According to scalar-relativistic r²SCAN, a neutral Ne atom interacting with a neutral Sn atom in vacuum (b = 0 trajectory on the lowest electronic state found, as a function of relative translational energy) (remark: not checked against measurements) has a distance of closest approach (at 1 eV) of 2.023 Å, a distance of closest approach (at 3 eV) of 1.758 Å, a distance of closest approach (at 10 eV) of 1.474 Å, a distance of closest approach (at 30 eV) of 1.231 Å, a distance of closest approach (at 100 eV) of 0.974 Å and a distance of closest approach (at 300 eV) of 0.725 Å.
At the r²SCAN+rVV10 level, a Pca2_1 Hf0.5Zr0.5O2 (101) slab in vacuum (8 cation layers) (spontaneous polarization along c, Hf and Zr on alternating atomic planes, 2 F⁻ per 37 Å² added at the positive surface with an equal number of O exchanged for F at the negative one) (remark: not checked against measurements; it may have no barrier to the lower form; only metastable) shows a mean bond length of F bound to 1 cation (at the polarization's negative face) of 1.91 Å, a mean Bader charge of F bound to 1 cation (at the polarization's negative face) of -0.71 e, a mean bond length of O bound to 3 cations (at the polarization's negative face) of 2.12 Å and a mean Bader charge of O bound to 3 cations (at the polarization's negative face) of -1.31 e.
According to ωB97M-V//ωB97X-D3(BJ), the gas-phase dissociation InH(NH2)2⁺ → InH(NH2)⁺ + NH2 (remark: not checked against measurements; a structure keeps a stray imaginary mode) has a dissociation energy at 0 K of 1.36 eV.
According to PBEsol ΔSCF on r²SCAN+rVV10 geometries, a surface Ru atom (bonded to 9 Ru, and to 2 C of the adsorbate; 0.1 Å above the adsorbate-free surface's top heavy atom; one of 2 alike) beside reacted Pt(MeCp)Me3 (split into C2H6Pt (on Ru), C6H7 (on Ru) and CH3 (on Ru)) on bare Ru(0001) surface (at a coverage of 0.99/nm²) (remark: its lab check passed, but had no case like this; other products may be lower) has a core-level Ru 3d5/2 binding energy (from the Fermi level, calibrated to one measured line) of 279.72 eV and a core-level Ru 3d5/2 binding-energy shift (relative to the substrate's own line) of -0.28 eV.
At the r²SCAN+rVV10//rev-vdW-DF2 level, the reaction CH3C(CH3)NH* → CH3C(CH3)N* + H* on Mo(321) (remark: not checked against measurements) shows a reaction energy (each species adsorbed separately) of -0.80 eV.
At the HSE06 on r²SCAN geometries level, an O atom (bonded to 2 Ga and 1 Zn; 1.57 Å from the defect) at interstitial H (charge -1; as a hydroxyl; nearest metals Ga at 2.3 Å, Ga at 2.6 Å, In at 2.9 Å, Ga at 2.9 Å and Zn at 3.0 Å) in a-InGaZnO4 (cooling rate 270 K/ps) (remark: such values missed their lab check; a learned potential made the glass; metals trap two of the electrons, and in HSE06 such forms are almost never as stable as charge +1; includes a lasting rearrangement of the glass) shows a quadrupole coupling C_Q of ¹⁷O of -2.49 MHz.
At the B3LYP-D4/C-PCM level, the third transition state in the aqueous cleavage of the Si-O bond of SiF3-OAs(OH)2 (a cluster model of arsenic-doped oxide) by H3PO4 (3 further explicit waters, etchant at 1 mol/L, associative path; at this point: H transfer) (remark: a structure keeps a stray imaginary mode) shows a Si-O distance (bond to the leaving group) of 1.832 Å and a magnitude of the imaginary frequency of 583 cm-1.
At the RPBE on rescaled rev-vdW-DF2 geometries level, N substituting for one Si atom in the topmost atomic layer of Si-terminated C54 TiSi2(111) (cell edges a₀ < b₀ < c₀, N sits off the site in the optimized structure) (remark: the same calculation in rev-vdW-DF2 missed its lab check on pure metals; the clean surface is partly reconstructed; reference state: metastable, as a structure with a displaced host atom lies lower) shows a segregation energy (from the like site 4.4 Å deep, negative if this site is favored) of -2.10 eV.
According to rev-vdW-DF2//r²SCAN+rVV10, MoO2Cl2 adsorbed on a full inhibitor layer of 1,3-diisopropylimidazol-2-ylidene (bound by IiPr + H* → C9H17N2*; 0.7 per nm²) on amorphous SiO2 surface with an OH density of 4.1 nm⁻² (cell footprint 1.45 nm²) (remark: not checked against measurements; one patch of a glass that a learned potential made; the slab has a lower form) has a molecular adsorption energy (negative if bound) of -1.30 eV.
According to rev-vdW-DF2, the reaction Rh(acac)3* → Rh(CH3C(O)CHC(CH2)O)(acac)2* + H* on Rh(111) precovered with 5.1 H per nm² (1.57 nm² cell, acac: acetylacetonate) (remark: this method missed its lab check on clean surfaces' barriers) has an activation barrier from the adsorbed reactant of 0.43 eV and an energy of the transition state less that on the clean surface, both relative to the gas of 0.14 eV.
At the HSE06 ΔSCF on r²SCAN+rVV10 geometries level, a C atom (in C2H5O2; bonded to 3 H and C) of reacted acetic acid (turned into C2H5O2 (with H from the slab, on Si)) on Si(110), with one H on each top Si atom (coverage 0.80 per nm²) (remark: other products may be lower) shows a core-level C 1s binding energy (from the vacuum level of the adsorbate-free surface, calibrated to one measured line) of 289.78 eV.
At the transition-state theory on r²SCAN+rVV10 level, the reaction [C5H4N]* + HfCp(NMe2)3 → NMe2* + [C5H4N]Hf(C5H5)(NMe2)2* (HfCp(NMe2)3 = (cyclopentadienyl)tris(dimethylamido)hafnium) at a full inhibitor layer of pyridine (bound by pyridine → C5H4N* + ½ H2; 4.7 per nm²) on pristine Cu(111) (at a gas pressure of 10 Pa, in a 1.48 nm² simulation cell) (remark: not checked against measurements; from a constrained structure, not a true saddle; with estimated vibrations) shows a log10 of the prefactor of the reaction from the adsorbed state in s⁻¹ (250 °C) of 12.7 and a log10 of the rate constant of the reaction from the adsorbed state in s⁻¹ (250 °C) of -42.8.
According to DFT (r2SCAN), an O atom (bonded to 2 In and 1 Ga at 1.85 to 2.16 Å) in non-crystalline In–Ga–Zn oxide with [In]:[Ga]:[Zn] = 2:2:1 (quenched, defect-free, sample ID 7) (remark: such values missed their lab check; a learned potential made the glass) has a quadrupole coupling C_Q of ¹⁷O of 4.20 MHz and a field-gradient asymmetry η of 0.48.
At the PBEsol on HSE06 geometries level, the N_As-V_Ga complex in gallium arsenide (GaAs) (charge -2, spin 1/2, about C1 symmetry, nucleus: Ga with 4 As at 2.47 to 2.50 Å, 5.77 Å from the atom with the most spin) (remark: the isotropic part lacks core polarization) shows an isotropic ⁶⁹Ga hyperfine coupling a of 45.8 MHz and an axial ⁶⁹Ga hyperfine coupling b (A∥ = a + 2b) of 8.78 MHz.
According to DD-RSH-CAM, the Al_i defect in orthorhombic GeAsSe in No. 52 (remark: this charge state isn't settled) has a distance from the Al atom to its nearest neighbour, Se (charge +3) of 2.42 Å, a distance from the Al atom to its nearest neighbour, Se (charge +1) of 2.48 Å, a distance from the Al atom to its nearest neighbour, Se (charge -1) of 2.42 Å and a distance from the Al atom to its nearest neighbour, Se (charge -3) of 2.42 Å.
At the ωB97X-D3(BJ) level, gaseous InF3(PMe3)⁺ (doublet, in loosely held pieces, cation of: trifluoro(trimethylphosphine)indium) shows a zero-point energy of 3.254 eV.